Calculated properties

rupture of the B–O bond of B(OH)<sub>2</sub>-OSi(OH)<sub>3</sub> (a molecular model of borosilicate glass) by the HF<sub>2</sub>⁻ anion in water, 2 extra explicit H2O, [etchant] = 1 M, associative pathway by PBE0-D3(BJ)/SMD//B3LYP-D4 (remark: this method missed its lab check; the change with temperature is unreliable) -> log10 of the Eyring rate constant per bond (s⁻¹) at 80 °C and 1 M etchant 4.6
amorphous In-Ga-Zn oxide (In:Ga:Zn = 2:3:1), O atom (bonded to 3 In and 1 Ga; to 2 In, 1 Ga and 1 Zn without the defect; 3.73 Å from the defect) at interstitial H (charge -1; as a hydroxyl; nearest metals Ga at 2.5 Å, In at 2.6 Å, In at 2.7 Å, In at 3.0 Å and In at 3.2 Å) by r2SCAN (remark: such values missed their lab check; a learned potential made the glass; it may ionize in a larger cell; metals trap two of the electrons, and in HSE06 such forms are almost never as stable as charge +1) -> C_Q(¹⁷O) 3.07 MHz, quadrupolar asymmetry parameter η<sub>Q</sub> 0.76
amorphous In-Ga-Zn-O (In:Ga:Zn = 1:2:1), O atom (neighbours Ga at 1.82 Å (which has 4 O), In at 2.11 Å (5 O), In at 2.18 Å (5 O); 3.09 Å from the defect) at an O vacancy (charge 0; the missing O was bonded to 2 In and 1 Ga; nearest metals Zn at 1.5 Å, Ga at 1.8 Å, In at 2.2 Å, In at 2.4 Å and In at 3.7 Å), spectrum broadened by 1 eV, photon energies calibrated using the experimental ZnO peak by r2SCAN with a full core hole (remark: not checked against measurements; a learned potential made the glass) -> absolute height of the 1st of 2 peaks in the oxygen K-edge absorption spectrum 1.07 Mb, O K-edge XANES peak height (absolute cross section, 2nd of 2 peaks) 1.00 Mb
single Se atom on free-standing 1L h-BN with a single B vacancy rimmed by 3 substitutional O atoms by rev-vdW-DF2 on r2SCAN+rVV10 geometries (remark: barely checked against measurements) -> energy required to remove the atom from its most stable site to the free-atom state 0.70 eV, relative stability vs an adatom on the pristine sheet at the deepest site (negative = more stable) -0.03 eV
a-InGaO (In:Ga = 1:1), In atom (bonded to 6 O at 2.04 to 2.39 Å), defect-free quenched configuration #7 by r2SCAN with semicore states (remark: such values missed their lab check, which had only other elements; a learned potential made the glass) -> C_Q (e²qQ/h) of ¹¹⁵In 279 MHz
tetragonal niobium trialuminide (I4/mmm, tetragonal), V solute, chemical potentials bounded by the elemental phases or spontaneous vacancy formation, competing compounds not considered by optB86b-vdW on r2SCAN geometries (remark: the same calculation in r2SCAN missed its lab check; this route is in doubt) -> equilibrium activation energy for diffusion by the Al vacancy mechanism, relative to its most stable site (Nb-rich limit) 2.59 eV, activation energy for Al-vacancy-mediated diffusion at equilibrium under Al-rich conditions, referenced to the most stable site 5.39 eV
lone manganese atom on a free-standing one-layer 1T-SnS<sub>2</sub> membrane with one missing S atom in the top face by rev-vdW-DF2 on r2SCAN+rVV10 geometries (remark: not checked against measurements; may not be converged; assumes that the spin changes freely; a lower state that displaces an atom of the sheet isn't counted) -> barrier to cross the sheet from its most stable binding site 1.71 eV
bare iridium (111) substrate, gain peak (mostly the antisymmetric C-H stretch of CH3 bonded to Pt) in the infrared difference spectrum (after less before, reacting groups only, field normal to the surface, 20 cm-1 line width) of the step Pt(MeCp)Me3 → Pt(MeCp)Me2* + Me*, A<sub>cell</sub> = 1.0 nm² by r2SCAN+rVV10 (remark: such values missed their lab check in r2SCAN+rVV10; other bonds also changed, which the equation doesn't show; the product may have lower forms) -> harmonic frequency 3101 cm-1
bare Ge(100), with buckled dimers (p(2×2)), reaction Ta(NMe2)5 → Ta(NMe2)4* + NMe2* (dissociative adsorption), lateral cell area of 1.28 nm² by r2SCAN+rVV10 (remark: this method missed its lab check on barriers) -> energy barrier measured from the adsorbed state 0.48 eV, apparent activation energy (TS relative to the separated reactants) -0.90 eV, reverse activation energy 1.01 eV, overall barrier height, largest energy difference between any state and a later, higher one 0.48 eV
amorphous In-Ga-Zn-O (In:Ga:Zn = 3:2:1), O atom (bonded to 1 In and 2 Ga at 1.82 to 2.25 Å), defect-free quenched configuration #5 by r2SCAN with semicore states (remark: such values missed their lab check; a learned potential made the glass) -> C_Q(¹⁷O) 5.38 MHz
SiH<sub>4</sub>* decomposition to SiH<sub>3</sub>* and H* on the (110) face of molybdenum carrying 1.7 acetylacetonate groups per square nanometer, 1.75 nm² cell, acac: acetylacetonate by rev-vdW-DF2 (remark: this method missed its lab check on clean surfaces' barriers; the layer rearranges into a higher form than its reference, and a lower one may exist; an adsorbed state may be short-lived; it may split as it lands; the search may have missed a lower arrangement of the layer; no saddle, as the path falls straight to the products; the top lies below the separated reactants or products) -> forward barrier on the proposed reaction coordinate, measured from the adsorbed reactant -0.04 eV
4H-silicon carbide, substitutional nitrogen on the carbon site neighboring substitutional titanium on the silicon site, 4H polytype, charge 0, spin 1/2, on the hexagonal site of C and the quasi-cubic site of Si, about Cs symmetry, nucleus: Ti with 3 C at 2.01 to 2.13 Å and 1 N at 2.11 Å, part of the defect and with the most spin by PBEsol on HSE06 geometries (remark: not checked against measurements) -> ⁴⁷Ti QCC -21.6 MHz
orthorhombic disilicon dinitride oxide (Cmc2<sub>1</sub>, orthorhombic), substitutional boron on the silicon site neighboring substitutional phosphorus on the silicon site, minimum-energy configuration at every charge state by HSE06 (remark: not checked against measurements) -> trace of the relaxation volume tensor for q = +1, E<sub>F</sub> at the VBM -17.0 Å3, Ω<sub>rel</sub> for q = +1 with E<sub>F</sub> at the conduction-band minimum -7.8 Å3
α-cristobalite SiO2(101) with 4.9 single silanols per nm², band of the wag of CH2 bonded to C and N (the higher in wavenumber of 2 such; one mode per cell) at the reacting site after the step O-H* + SiMe3(NEt2) → O-SiMe2(NEt2)* + CH4, 1.6 nm² cell by PBEsol (remark: not checked against measurements; the product may have lower forms; rough, from few k-points) -> absolute IR intensity A per cell (E ∥ surface, both directions summed) 29 km/mol
rock salt ZnO with La on 8.33% of the cation sites and compensating vacancies on 4.17% of the cation sites, stress-free, one quasi-random Zn42La4O48 cell by r2SCAN+rVV10 -> ECN of Zn 5.4, d<sub>mean</sub>(Zn), bond length 2.106 Å, ECN of La 5.5, d<sub>mean</sub>(La), bond length 2.380 Å, ECN of O 5.0, d<sub>mean</sub>(O), bond length 2.115 Å
gas-phase ligand exchange between WOF<sub>4</sub> and SiCl<sub>4</sub> to form WOClF<sub>3</sub> and SiCl<sub>3</sub>F by ωB97M-V//ωB97X-D3(BJ) (remark: not checked against measurements) -> H(products) − H(reactants) at 298 K -24.2 kJ/mol, Gibbs free energy of reaction at 100 °C and 1 bar -32.6 kJ/mol, Gibbs free energy of reaction at 200 °C and 1 bar -34.8 kJ/mol, Gibbs free energy of reaction at 300 °C and 1 bar -37.0 kJ/mol, Gibbs free energy of reaction at 400 °C and 1 bar -39.2 kJ/mol
non-crystalline SiO<sub>2</sub> layer over a non-crystalline InGaZnO<sub>4</sub> underlayer, O atom (bonded to 1 O at 1.43 Å and 1 Si at 1.65 Å with an angle of 107°; bonded to the added O; 1.2 Å into the amorphous SiO2 from the interface) at interstitial O (charge 0; 1.6 Å into the amorphous SiO2 from the interface) in a stack by HSE06 ΔSCF (remark: atoms' shifts narrowly missed their lab check; one small model of the interface; includes this model's interface dipole) -> E<sub>B</sub> − ⟨E<sub>B</sub>⟩ for O 1s (average taken inside the amorphous InGaZnO<sub>4</sub> without the defect) 3.12 eV
the reaction H2* → 2 H* on Al/Sc-terminated Al3Sc(111) precovered with 16.4 Al per nm², 1.16 nm² cell by harmonic transition-state theory on rev-vdW-DF2 (remark: this method missed its lab check on clean surfaces' barriers; the surface itself rearranges) -> log10 k<sub>b</sub> (s⁻¹ per site, unit coverages) at 300 °C 0.4
2H-MoSe2 (P63/mmc) with Fe on 4.17% of the Mo sites (6.7×10²⁰ cm⁻³), bulk layered crystal, periodic array of neutral dopants, at the undoped r2SCAN+rVV10 lattice, site symmetry mm2, no spin-orbit coupling by r2SCAN on r2SCAN+rVV10 geometries (remark: not checked against measurements; another form is close in energy, and other methods may prefer it) -> calculated mean energy of the second-lowest majority-spin in-gap impurity band relative to the VBM 0.63 eV, calculated E − E<sub>V</sub> at the bottom of the second-lowest majority-spin in-gap impurity band 0.39 eV, calculated top of the second-lowest majority-spin impurity band in the gap above the valence band edge 0.85 eV, filling of the second-lowest majority-spin dopant-induced band in the gap 0.0 %, localisation on Fe of the next-to-lowest majority-spin impurity band in the gap 29 %, proportion of the second-lowest in-gap impurity band localised on the neighbours of Fe (majority spin) 34 %
pristine (010) surface of β-Ga<sub>2</sub>O<sub>3</sub>, ordered monolayer of the carboxylic acid C11H5F17O2 (R-COOH → RCOO* + H*, R = 1H,1H,2H,2H-perfluorodecyl, H* on a surface anion) by BEEF-vdW on rev-vdW-DF2 geometries (remark: this kind of calculation missed its lab check) -> more stable of the coverages 1.46 and 2.91 by energy per molecule 1.46 molecules/nm²
m-ZrO<sub>2</sub>(-111) fluorinated to 18.0 F per nm², ligand transfer F* + Sn(acac)2 → acac* + SnF(acac), which hands acac to a top Zr atom (originally bonded to 5 F and 3 O), A = 1.33 nm² per surface cell by RPBE//r2SCAN+rVV10 (remark: r2SCAN+rVV10 missed its lab check on barriers; a lower path may exist; a more strongly bound state lies off this path; the saddle covers only part of the step; the starting site has a lower form; the surface is metastable, as it has a lower form) -> overall energy barrier, desorption included (largest energy rise from any state to any later state) 1.09 eV
amorphous Ni<sub>60</sub>Nb<sub>40</sub> with one Nb atom replaced by Y, arithmetic mean over sites by PBEsol on r2SCAN geometries (remark: the same calculation in r2SCAN missed its lab check; a learned potential made the glass; only 1 site gave a value; sites were chosen for an easy hop of the host's atom) -> relative activation energy for vacancy hopping vs Nb (barrier difference less binding) -0.88 eV
gaseous GeCl2(OEt), name: dichloro(ethoxo)germanium by binary-encounter-Bethe (BEB) theory on G0W0 levels//ωB97X-D3(BJ) (remark: not checked against measurements) -> electron-impact total ionization cross section (TICS) at 70 eV 17.4 Å², electron-impact total ionization cross section (TICS) at 100 eV 16.8 Å², electron-impact total ionization cross section (TICS) at 200 eV 13.2 Å², electron-impact total ionization cross section (TICS) at 500 eV 7.63 Å², electron-impact total ionization cross section (TICS) at 1000 eV 4.60 Å²
surface reaction IrF<sub>6</sub>(ads) → IrF<sub>5</sub>(ads) + F(ads) on Al/Ir-terminated IrAl(110) initially covered with 7.8 H adatoms per nm², lateral cell area: 1.02 nm² by harmonic transition-state theory on r2SCAN+rVV10//rev-vdW-DF2 (remark: the same calculation in rev-vdW-DF2 missed its lab check on clean surfaces' barriers; the layer rearranges into a higher form than its reference, and a lower one may exist; may be too fast, as any rise to the separated fragments isn't counted) -> log10 of the probability of reaction per impinging gas molecule at 300 °C, provided the layer does not block it 0.0
monoclinic hafnium oxide, substitutional lutetium on the hafnium site neighboring substitutional zirconium on the hafnium site, charge -1, atom: Zr with 7 O at 2.00 to 2.28 Å, part of the defect by PBEsol ΔSCF on r2SCAN geometries (remark: such values missed their lab check, which had only other elements) -> ΔE<sub>B</sub>(Zr 3d) relative to Zr_Hf (q = 0) -0.30 eV
amorphous Ga-Zn oxide (Ga:Zn = 1:1), Ga atom (bonded to 4 O; 3.93 Å from the defect) at an O vacancy (charge +2; the missing O was bonded to 2 Ga and 1 Zn; nearest metals Ga at 2.0 Å, Ga at 2.4 Å, Zn at 2.7 Å, Ga at 3.5 Å and Ga at 3.7 Å) by r2SCAN (remark: such values missed their lab check; a learned potential made the glass) -> quadrupole interaction constant C_Q of the ⁷¹Ga nucleus 24.8 MHz, quadrupolar asymmetry parameter η<sub>Q</sub> 0.62
cubic ordered ZnSe<sub>0.25</sub>S<sub>0.75</sub> (P-43m, cubic), aluminum in an interstitial position, atomically ordered alloy by r2SCAN with HSE06 band edges (remark: a lower state may be missing; the host's gap may be too narrow; the guest may have taken a host atom's site) -> ε(1+/1-) − E<sub>v</sub> 2.85 eV, E<sub>c</sub> − ε(1+/1-) 0.19 eV
amorphous In-Zn oxide (In:Zn = 1:5), O atom (bonded to 4 Zn; 3.71 Å from the defect) at an O vacancy (charge +2; the missing O was bonded to 2 In and 2 Zn; nearest metals Zn at 2.0 Å, In at 2.4 Å, Zn at 2.6 Å, In at 2.9 Å and Zn at 3.3 Å) by HSE06 on r2SCAN geometries (remark: such values missed their lab check; a learned potential made the glass) -> C_Q(¹⁷O) -2.38 MHz
cubic carbon (Fd-3m, cubic), substitutional nitrogen neighboring substitutional nitrogen, +1 charge state, S = 1/2, near-D3d symmetry by PBEsol on HSE06 geometries -> summed spin population Σρ(C) 0.21 electrons, summed spin population Σρ(N) 0.79 electrons
amorphous SiO<sub>2</sub> (OH/Si = 1/6, modeled as Si<sub>36</sub>O<sub>75</sub>H<sub>6</sub>), reaction Si-O + H2S → Si-SH + H-O of one molecule with one Si-O bond, in the product state after cleavage of one typical Si–O bond (length 1.61 Å, Si–O–Si angle 156°, Si center bound to 4 O, departing O to 2 Si) by r2SCAN+rVV10 (remark: the glass is a bond-switching model) -> Bader effective charge of the Si being attacked 3.12 e, Bader charge on the leaving O atom -1.45 e, AIM charge on the sulfur atom from the reactant molecule -0.68 e, net Bader charge on the transferring H 0.65 e
Si dangling bond with one back bond each to Ge, O and Si near the SiO<sub>2</sub>/Si<sub>0.5</sub>Ge<sub>0.5</sub>(001) interface (Si<sub>0.5</sub>Ge<sub>0.5</sub> strained to Si), 0.7 Å into the Si0.5Ge0.5 from interface 2, total charge 0, reaction: Si-H + HF → Si-F + H2 by r2SCAN + harmonic transition-state theory (remark: one path at one site in one model; the products have a lower arrangement; only H's modes are counted; no tunnelling; not checked against measurements) -> reverse H/D kinetic isotope effect at 125 °C 1.9, reverse H/D kinetic isotope effect at 400 °C 2.0
aqueous cleavage of the Si-Si bond of SiF3-SiH2CH3 (a cluster model of carbon-doped silicon) by HF, 3 extra explicit H2O, [etchant] = 1 M, associative pathway by ωB97M-V/C-PCM//B3LYP-D4 (remark: this method missed its lab check) -> maximum Gibbs energy rise from the reactants or any minimum to a later transition state at 25 °C 133.6 kJ/mol, log10 of the Eyring rate constant per bond (s⁻¹) at 25 °C and 1 M etchant -10.6